Calculated properties

At the collision-limit rate theory on CCSD(T)//ωB97X-D3(BJ) level, the gas-phase formation of Hf(C₂H₅)₂F₂ and Zn(C₂H₅)F from Hf(C₂H₅)F₃ and Zn(C₂H₅)₂ via ligand exchange (remark: not checked against measurements; no saddle was found, and the real rate may be far lower) shows a log10 of an upper bound on the rate constant in cm³ molecule⁻¹ s⁻¹ (100 °C, high-pressure limit) of -26.3, a log10 of an upper bound on the rate constant in cm³ molecule⁻¹ s⁻¹ (200 °C, high-pressure limit) of -22.8, a log10 of an upper bound on the rate constant in cm³ molecule⁻¹ s⁻¹ (300 °C, high-pressure limit) of -20.4 and a log10 of an upper bound on the rate constant in cm³ molecule⁻¹ s⁻¹ (400 °C, high-pressure limit) of -18.8. At the collision-limit rate theory on CCSD(T)//ωB97X-D3(BJ) level, the gas-phase formation of Hf(C₂H₅)₃F and Zn(C₂H₅)F from Hf(C₂H₅)₂F₂ and Zn(C₂H₅)₂ via ligand exchange (remark: not checked against measurements; no saddle was found, and the real rate may be far lower; one step's saddle wasn't found in DFT) shows a log10 of an upper bound on the rate constant in cm³ molecule⁻¹ s⁻¹ (100 °C, high-pressure limit) of -28.3, a log10 of an upper bound on the rate constant in cm³ molecule⁻¹ s⁻¹ (200 °C, high-pressure limit) of -24.4, a log10 of an upper bound on the rate constant in cm³ molecule⁻¹ s⁻¹ (300 °C, high-pressure limit) of -21.8 and a log10 of an upper bound on the rate constant in cm³ molecule⁻¹ s⁻¹ (400 °C, high-pressure limit) of -20.0. At the collision-limit rate theory on PBE0-D3(BJ)//ωB97X-D3(BJ) level, the gas-phase ligand exchange TaH2Cl3 + BH3 → TaH3Cl2 + BH2Cl (remark: not checked against measurements; no saddle was found, and the real rate may be far lower; the pair may be trapped as a complex) shows a log10 of an upper bound on the rate constant in cm³ molecule⁻¹ s⁻¹ (100 °C, high-pressure limit) of -15.1, a log10 of an upper bound on the rate constant in cm³ molecule⁻¹ s⁻¹ (200 °C, high-pressure limit) of -13.6, a log10 of an upper bound on the rate constant in cm³ molecule⁻¹ s⁻¹ (300 °C, high-pressure limit) of -12.6 and a log10 of an upper bound on the rate constant in cm³ molecule⁻¹ s⁻¹ (400 °C, high-pressure limit) of -11.9. According to collision-limit rate theory on PBE0-D3(BJ)//ωB97X-D3(BJ), the gas-phase protolysis Co(acac)2 + (CH3)2NNH2 → Co(CH3N(CH3)NH)(acac) + Hacac (Hacac: acetylacetone (enol), acac: acetylacetonate) (remark: the same calculation in ωB97M-V missed its lab check on rates; no saddle was found, and the real rate may be far lower; a ground state's spin is unsure) has a log10 of an upper bound on the rate constant in cm³ molecule⁻¹ s⁻¹ (100 °C, high-pressure limit) of -26.2, a log10 of an upper bound on the rate constant in cm³ molecule⁻¹ s⁻¹ (200 °C, high-pressure limit) of -22.3, a log10 of an upper bound on the rate constant in cm³ molecule⁻¹ s⁻¹ (300 °C, high-pressure limit) of -19.8 and a log10 of an upper bound on the rate constant in cm³ molecule⁻¹ s⁻¹ (400 °C, high-pressure limit) of -18.0. According to collision-limit rate theory on PW6B95-D3(BJ)//ωB97X-D3(BJ), the gas-phase ligand exchange CuI + Al(N(CH3)2)3 → Cu(N(CH3)2) + Al(N(CH3)2)2I (remark: not checked against measurements; no saddle was found, and the real rate may be far lower; the pair may be trapped as a complex) has a log10 of an upper bound on the rate constant in cm³ molecule⁻¹ s⁻¹ (100 °C, high-pressure limit) of -25.0, a log10 of an upper bound on the rate constant in cm³ molecule⁻¹ s⁻¹ (200 °C, high-pressure limit) of -21.3, a log10 of an upper bound on the rate constant in cm³ molecule⁻¹ s⁻¹ (300 °C, high-pressure limit) of -18.9 and a log10 of an upper bound on the rate constant in cm³ molecule⁻¹ s⁻¹ (400 °C, high-pressure limit) of -17.2. According to collision theory for hard spheres 5 Å across, the gas-phase formation of PtH₂(CO)₂ and AlH₂Cl from PtHCl(CO)₂ and AlH₃ via ligand exchange (remark: not checked against measurements; no saddle was found, and the real rate may be far lower) has a log10 of an upper bound on the rate constant in cm³ molecule⁻¹ s⁻¹ (100 °C, high-pressure limit) of -9.4, a log10 of an upper bound on the rate constant in cm³ molecule⁻¹ s⁻¹ (200 °C, high-pressure limit) of -9.3, a log10 of an upper bound on the rate constant in cm³ molecule⁻¹ s⁻¹ (300 °C, high-pressure limit) of -9.3 and a log10 of an upper bound on the rate constant in cm³ molecule⁻¹ s⁻¹ (400 °C, high-pressure limit) of -9.2. At the collision-limit rate theory on CCSD(T)//ωB97X-D3(BJ) level, the gas-phase abstraction SiH3N(CH3)2 + Br → SiH3N(CH2)(CH3) + HBr (remark: this method's rates of abstraction were about tenfold off measurements; no saddle was found, and the real rate may be far lower) shows a log10 of an upper bound on the rate constant in cm³ molecule⁻¹ s⁻¹ (100 °C, high-pressure limit) of -10.2, a log10 of an upper bound on the rate constant in cm³ molecule⁻¹ s⁻¹ (200 °C, high-pressure limit) of -9.8, a log10 of an upper bound on the rate constant in cm³ molecule⁻¹ s⁻¹ (300 °C, high-pressure limit) of -9.5 and a log10 of an upper bound on the rate constant in cm³ molecule⁻¹ s⁻¹ (400 °C, high-pressure limit) of -9.4. According to collision-limit rate theory on PBE0-D3(BJ)//ωB97X-D3(BJ), the gas-phase formation of Zr(CH₃)₂F₂ and Al(CH₃)₂F from Zr(CH₃)F₃ and Al(CH₃)₃ via ligand exchange (remark: not checked against measurements; no saddle was found, and the real rate may be far lower; the pair may be trapped as a complex) has a log10 of an upper bound on the rate constant in cm³ molecule⁻¹ s⁻¹ (100 °C, high-pressure limit) of -12.2, a log10 of an upper bound on the rate constant in cm³ molecule⁻¹ s⁻¹ (200 °C, high-pressure limit) of -11.4, a log10 of an upper bound on the rate constant in cm³ molecule⁻¹ s⁻¹ (300 °C, high-pressure limit) of -10.8 and a log10 of an upper bound on the rate constant in cm³ molecule⁻¹ s⁻¹ (400 °C, high-pressure limit) of -10.4. At the collision theory for hard spheres 5 Å across level, the gas-phase formation of Rh(C₂H₅)(PF₃)₂ and Al(C₂H₅)₂Cl from RhCl(PF₃)₂ and Al(C₂H₅)₃ via ligand exchange (remark: not checked against measurements; no saddle was found, and the real rate may be far lower; one step's saddle wasn't found in DFT) shows a log10 of an upper bound on the rate constant in cm³ molecule⁻¹ s⁻¹ (100 °C, high-pressure limit) of -9.6, a log10 of an upper bound on the rate constant in cm³ molecule⁻¹ s⁻¹ (200 °C, high-pressure limit) of -9.6, a log10 of an upper bound on the rate constant in cm³ molecule⁻¹ s⁻¹ (300 °C, high-pressure limit) of -9.5 and a log10 of an upper bound on the rate constant in cm³ molecule⁻¹ s⁻¹ (400 °C, high-pressure limit) of -9.5. At the collision theory for hard spheres 5 Å across level, the protonolysis reaction NiClI(g) + HI(g) → NiI₂(g) + HCl(g) (remark: not checked against measurements; no saddle was found, and the real rate may be far lower) shows a log10 of an upper bound on the rate constant in cm³ molecule⁻¹ s⁻¹ (100 °C, high-pressure limit) of -9.6, a log10 of an upper bound on the rate constant in cm³ molecule⁻¹ s⁻¹ (200 °C, high-pressure limit) of -9.6, a log10 of an upper bound on the rate constant in cm³ molecule⁻¹ s⁻¹ (300 °C, high-pressure limit) of -9.5 and a log10 of an upper bound on the rate constant in cm³ molecule⁻¹ s⁻¹ (400 °C, high-pressure limit) of -9.5. At the collision-limit rate theory on r²SCAN-D4//ωB97X-D3(BJ) level, the gas-phase formation of Ta(CH₃)F₄ and Ga(CH₃)₂F from TaF₅ and Ga(CH₃)₃ via ligand exchange (remark: not checked against measurements; no saddle was found, and the real rate may be far lower) shows a log10 of an upper bound on the rate constant in cm³ molecule⁻¹ s⁻¹ (100 °C, high-pressure limit) of -13.6, a log10 of an upper bound on the rate constant in cm³ molecule⁻¹ s⁻¹ (200 °C, high-pressure limit) of -12.5, a log10 of an upper bound on the rate constant in cm³ molecule⁻¹ s⁻¹ (300 °C, high-pressure limit) of -11.7 and a log10 of an upper bound on the rate constant in cm³ molecule⁻¹ s⁻¹ (400 °C, high-pressure limit) of -11.2. According to collision-limit rate theory on PW6B95-D3(BJ)//ωB97X-D3(BJ), the gas-phase ligand exchange Ti(N(CH3)2)2Cl2 + BH3 → TiH(N(CH3)2)2Cl + BH2Cl (remark: not checked against measurements; no saddle was found, and the real rate may be far lower) has a log10 of an upper bound on the rate constant in cm³ molecule⁻¹ s⁻¹ (100 °C, high-pressure limit) of -21.5, a log10 of an upper bound on the rate constant in cm³ molecule⁻¹ s⁻¹ (200 °C, high-pressure limit) of -18.7, a log10 of an upper bound on the rate constant in cm³ molecule⁻¹ s⁻¹ (300 °C, high-pressure limit) of -16.8 and a log10 of an upper bound on the rate constant in cm³ molecule⁻¹ s⁻¹ (400 °C, high-pressure limit) of -15.5. According to collision-limit rate theory on PBE0-D3(BJ)//ωB97X-D3(BJ), the gas-phase oxidative addition Ru(acac)2(CO) + SiH2Cl2 → RuH(SiHCl2)(acac)2(CO) (acac: acetylacetonate) (remark: the same calculation in ωB97M-V missed its lab check on rates; no saddle was found, and the real rate may be far lower; may be far slower at low pressure; a second search found a slower path, over a saddle; the bond is only partly broken in the product) has a log10 of an upper bound on the rate constant in cm³ molecule⁻¹ s⁻¹ (100 °C, high-pressure limit) of -9.6, a log10 of an upper bound on the rate constant in cm³ molecule⁻¹ s⁻¹ (200 °C, high-pressure limit) of -9.5, a log10 of an upper bound on the rate constant in cm³ molecule⁻¹ s⁻¹ (300 °C, high-pressure limit) of -9.5 and a log10 of an upper bound on the rate constant in cm³ molecule⁻¹ s⁻¹ (400 °C, high-pressure limit) of -9.5. According to collision theory for hard spheres 5 Å across, the gas-phase protolysis W((CH3)3CN)2(N(CH3)2)2 + HI → W((CH3)3CN)2(N(CH3)2)I + HN(CH3)2 (remark: not checked against measurements; no saddle was found, and the real rate may be far lower) has a log10 of an upper bound on the rate constant in cm³ molecule⁻¹ s⁻¹ (100 °C, high-pressure limit) of -9.7, a log10 of an upper bound on the rate constant in cm³ molecule⁻¹ s⁻¹ (200 °C, high-pressure limit) of -9.6, a log10 of an upper bound on the rate constant in cm³ molecule⁻¹ s⁻¹ (300 °C, high-pressure limit) of -9.6 and a log10 of an upper bound on the rate constant in cm³ molecule⁻¹ s⁻¹ (400 °C, high-pressure limit) of -9.5. At the collision-limit rate theory on CCSD(T)//ωB97X-D3(BJ) level, the gas-phase ligand exchange Rh(CH2CHCH2)(CO)2 + Ga(CH3)3 → Rh(CH3)(CO)2 + Ga(CH2CHCH2)(CH3)2 (remark: not checked against measurements; no saddle was found, and the real rate may be far lower) shows a log10 of an upper bound on the rate constant in cm³ molecule⁻¹ s⁻¹ (100 °C, high-pressure limit) of -31.3, a log10 of an upper bound on the rate constant in cm³ molecule⁻¹ s⁻¹ (200 °C, high-pressure limit) of -26.3, a log10 of an upper bound on the rate constant in cm³ molecule⁻¹ s⁻¹ (300 °C, high-pressure limit) of -23.0 and a log10 of an upper bound on the rate constant in cm³ molecule⁻¹ s⁻¹ (400 °C, high-pressure limit) of -20.7. At the collision-limit rate theory on r²SCAN-D4//ωB97X-D3(BJ) level, the protonolysis reaction ScBrF₂(g) + HF(g) → ScF₃(g) + HBr(g) (remark: the same calculation in ωB97M-V missed its lab check on rates; no saddle was found, and the real rate may be far lower) shows a log10 of an upper bound on the rate constant in cm³ molecule⁻¹ s⁻¹ (100 °C, high-pressure limit) of -9.3, a log10 of an upper bound on the rate constant in cm³ molecule⁻¹ s⁻¹ (200 °C, high-pressure limit) of -9.3, a log10 of an upper bound on the rate constant in cm³ molecule⁻¹ s⁻¹ (300 °C, high-pressure limit) of -9.2 and a log10 of an upper bound on the rate constant in cm³ molecule⁻¹ s⁻¹ (400 °C, high-pressure limit) of -9.2.